Computed values

Ir5Si3 (space group Pbam) | DFT-r2SCAN | calculated band gap: 0.00 eV
ordered HgSe0.8S0.2 (space group R3m) | r2SCAN+rVV10 | theoretical density: 7.93 g/cm³ | decomposition energy (negative if stable): 32 meV atom⁻¹ | cohesive energy (E_coh): 1.98 eV atom⁻¹ | D(EF): 0.01 per eV per atom
Sr5Y2Pd17 (space group Cmm2), neutral Pd vacancy | DFT-r2SCAN | vacancy-induced Δμ_tot: 0.00 μB
MgNi2O3 (space group Immm), (103) surface | DFT-r2SCAN | ionization energy: 4.63 eV
lanthanum monosilicate (La2SiO5) (space group P2_1/c) | DFT-HSE06 | calculated band gap: 6.24 eV [expt.: optical gap 4.94 eV (undoped, indirect Tauc plot, diffuse reflectance)]
GaIn2Cu3Se6 (space group C2) | DFT-HSE06 | calculated band gap: 0.99 eV
GaSc2N (space group P6_3/mmc) | DFT-r2SCAN | formation enthalpy: -1.34 eV atom⁻¹
TaBO4 (space group I41/amd) | DD-RSH-CAM with spin-orbit coupling | calculated minimum direct energy gap less the fundamental gap with the dielectric-dependent range-separated hybrid DD-RSH-CAM: 0.05 eV
AlZn2AgTe4(010) surface (space group Pmn2_1) | DFT-r2SCAN | specific surface energy: 0.25 J m⁻²
Zn2La2SbAsO2 (space group R3m) | DFT-HSE06 | calculated band gap: 0.93 eV
TaHf5C6 (space group C2/m) | DFT-r2SCAN | calculated band gap: 0.00 eV
HgIn14Ge6S28 (space group P-1), (001) surface | DFT-r2SCAN | specific surface energy: 0.25 J m⁻²